Calculated properties

Hf6Al2CN (#12) / r²SCAN / enthalpy of formation -0.9 eV/atom
TiVO4 (#4) / GGA-PBE (remark: doubtful: it includes the strain energy of another functional's geometry) / enthalpy of formation -2.7 eV/atom